With evGW@r2SCAN, we obtain for Sc4Tl3InSe8 [R-3m] a calculated band gap of 1.0 eV. Calculations on the (001) facet of yttrium hypocarbide [Fd-3m] (slab thickness = 12.8 Å) with r²SCAN yield a density of states within about 0.2 eV of the Fermi level of 0.668 states/eV per atom. Calculations on Cu on the Au site in Ca2AuAg [Fm-3m] (substituted fraction x = 1/8) with r2SCAN+SOC yield a density of states within about 0.4 eV of the Fermi level of 0.578 states/eV per atom. Calculations on Fe3Ir8 [C2/m] with PBEsol+SOC yield a net magnetic moment of 0.6 μB/atom. Calculations on Cd on the Al site (site 1 of 5) in MgLa2Al7 [P-4m2] (substituted fraction x = 1/28) with r²SCAN yield a density of states within about 0.4 eV of the Fermi level of 0.427 states/eV per atom. With r2SCANh, we obtain for a neutral Sn self-interstitial in Na2SnBr4 [Cmmm] (supercell of 28 atoms) a calculated widest gap near the Fermi level of 1.845 eV and a calculated gap between filled and empty levels of 1.240 eV. Calculations on the (11-20) facet of TaSnSe2 [P6_3/mmc] (slab thickness = 8.5 Å) with r2SCAN+SOC (remark: doubtful) yield a density of states within about 0.2 eV of the Fermi level of 0.325 states/eV per atom. Calculations on Si on the O site in CaC2-type barium dioxide (substituted fraction x = 1/16) with GGA-PBEsol yield a substitution energy of 4.2 eV. Calculations on MnPt5Ni6 [Cmmm] with GGA-PBEsol yield a bulk modulus of 208 GPa. Calculations on the (110) surface of YSc4 [I4/m] (10.4 Å film) with PET-OMAD-S (machine-learned potential) yield a surface energy of 1.3 J/m2. Calculations on the (100) facet of YAuO [P4/nmm] (slab thickness = 3.8 Å) with r2SCAN+rVV10 yield a surface energy of 1.1 J/m2. Calculations on a neutral Mn antisite on the Fe site in Ti3MnFe2 [P4/mmm] (supercell of 24 atoms) with SOGGA11 yield a density of states within about 0.4 eV of the Fermi level of 0.754 states/eV per atom, a spin polarisation near the Fermi level of -15.33 %, a net spin moment of the cell of 1.944 μB and a largest spin moment on one atom of 0.478 μB. Calculations on Sc4PdNi3 [R-3m] with LDA (remark: doubtful: it includes the strain energy of another functional's geometry) yield a formation energy of -0.6 eV/atom. Calculations on the (11-20) surface of Hf4AlC2Se [P-6m2] (6.6 Å film) with r²SCAN yield a mean distance to the nearest neighbour of 2.305 Å, a distance between the film's outermost nuclei of 5.944 Å and a shortest distance between two atoms of 2.150 Å. With GGA-PBEsol, we obtain for MgAlGaSnAs4 [I-4] a mean electron effective mass of 0.06 m_e. With HSE, we obtain for Ba on the Sr site (20-fold site) in SrCu3 [C2/m] (substituted fraction x = 1/9) a density of states within about 0.4 eV of the Fermi level of 0.367 states/eV per atom. With r²SCAN, we obtain for a neutral Cu vacancy in FeB-type YCu [Pnma] (supercell of 32 atoms) a density of states within about 0.4 eV of the Fermi level of 0.734 states/eV per atom. With GGA-PBEsol, we obtain for a (100)-cut slab of CaZnGa3 (t ≈ 8 Å, outermost Ca atoms replaced with Mg) a work function of 4.3 eV. Calculations on the (110) facet of V2MoSi [Ama2] (slab thickness = 5.8 Å) with r²SCAN yield a surface energy of 2.9 J/m2. Calculations on a neutral As vacancy in Mo2AsS2 [P-1] (30-atom simulation cell, with respect to the elemental phases) with r²SCAN yield a formation energy of 1.7 eV. Calculations on the (11-20) surface of ZrNb2WN4 [P3m1] (4.5 Å film) with HSE (remark: doubtful: it includes the strain energy of another functional's geometry) yield a surface energy of 2.3 J/m2. With r2SCAN+SOC, we obtain for Zn on the Al site (site 1 of 5) in In2Al5As6Sb [Cm] (substituted fraction x = 1/10) (remark: doubtful: it includes the strain energy of another functional's geometry) a substitution energy of 1.2 eV. Calculations on O substituting for N in ZrTa2N [P4/nmm] (1 in 8) with GGA-PBEsol yield a substitution energy of -1.2 eV. With optB86b-vdW, we obtain for the (100) facet of ordered Si0.5Ge0.5 [C2] (12.3 Å thick hydrogen-passivated film) an electron affinity of 3.7 eV. With r²SCAN, we obtain for the (11-20) facet of MgCo4Ga3 [R-3m] (slab thickness = 8.1 Å) a surface energy of 1.9 J/m2. With optB88-vdW, we obtain for ordered Hf0.5Zr0.5N [P-6m2] (remark: doubtful: it includes the strain energy of another functional's geometry) a formation energy of -2.0 eV/atom. Calculations on Ge on the Zn site (site 2 of 2) in 4H-zinc monosulfide (substituted fraction x = 1/16) with r²SCAN yield a lattice constant a of 3.821 Å, a lattice constant c of 12.66 Å, a mean distance from the doped site to its 4 nearest neighbours of 2.557 Å and a change in volume per atom of 2.239 %. Calculations on Li on the Cu site in SrNiCuGa [R3m] (substituted fraction x = 1/8) with r2SCAN+SOC (remark: doubtful: it includes the strain energy of another functional's geometry) yield a substitution energy of 0.2 eV. Calculations on SrZrAs2O8 [C2/m] with HSE yield a shear modulus (Hill average) of 36.22 GPa, a Young's modulus (Hill average) of 89.13 GPa, a Poisson's ratio (Hill average) of 0.230, a longitudinal speed of sound in a polycrystal of 4.994 km/s, a transverse speed of sound in a polycrystal of 2.956 km/s and an elastic Debye temperature of 393.1 K. With r²SCAN, we obtain for SrSnTeO6 [P312] a mean electron effective mass of 0.43 m_e. With r²SCAN, we obtain for a (0001) film of MgFe6Ge4 (about 13 Å thick (on the ordered crystal's own axes), with Sn for the outermost Ge) a density of states within about 0.2 eV of the Fermi level of 0.448 states/eV per atom, a spin polarisation near the Fermi level of 3.30 % and a largest spin moment on one atom of 2.558 μB. With HSE, we obtain for the (10-10) facet of CoAlF6 [R-3] (slab thickness = 7.2 Å) a largest spin moment on one atom of 3.327 μB.